Computed values

Ba2Ag (I4/mcm) by PET-OMat-S (machine-learned potential) => volume 44.4 Å³/atom
Nb2Ru (I4/mmm) by BEEF-vdW => volume 16.8 Å³/atom
ZnTlInSnP4 (I-4) by DFT-HSE06 => volume 24.6 Å³/atom
VPd (P4/mmm) by DFT-PBEsol => volume 13.6 Å³/atom
Ru4GeSi3 (R3), 2 GPa by BEEF-vdW => volume 13.5 Å³/atom
Ga2SbAs (P3m1), 3 + 3 superlattice by PET-OMat-S (machine-learned potential) => volume 26.9 Å³/atom
Au2CuAl3 (P-3m1) by DFT-PBEsol => volume 15.2 Å³/atom
Mg6ZnAl (Pm-3) by DFT-PBEsol => volume 20.3 Å³/atom